First-principles data

Within PET-MAD-S 1.6 (machine-learned potential), Pb4MgSeS4 (I4/m) is found to have an aggregate shear-wave velocity VS of 1.799 km/s and an elastic Debye temperature θD of 202.7 K.

Within WC, a (110) film of SrTl (about 8 Å thick, with Li for the outermost Sr) is found to have a density of states within about 0.2 eV of the Fermi energy of 0.737 states/eV per atom.

The (100) face of barium silver silicide BaAgSi (Immm) (film thickness 6.7 Å) was studied in r²SCAN, where its surface energy per unit area equals 0.7 J/m2.

Within PBEsol, ordered Ta0.75Nb0.25NiPt (Pmm2) is found to have a theoretical Eg of 0.0 eV.

The (010) surface of Cu2SnS3 (Fdd2) (5.7 Å film) was studied in r²SCAN, where its nearest-neighbor distance averaged over all atoms equals 2.284 Å, its slab thickness between the outermost nuclei equals 4.152 Å and its separation of the closest pair of atoms equals 2.240 Å.

A neutral Zn vacancy (site 3 of 3) in Mg4CdZn3O8 (Pm) (32-atom cell) was studied in PBEsol, where its net spin magnetisation per cell equals 2 μB and its highest spin magnetic moment among all atomic sites equals 0.418 μB.

Within vdW-DF2, a Cd substitutional on Mo (CdMo) (site 2 of 2) in zinc molybdenum oxide Zn3Mo2O9 (P21/m) (1 in every 4 substituted) (remark: doubtful: it includes the strain energy of another functional's geometry) is found to have a substitution energy of 11.4 eV.

Within PBEsol, the rubidium calcium chloride RbCa2Cl5 (Immm) is found to have a lowest optical phonon frequency at Γ (imaginary shown as negative) of 40.52 cm-1.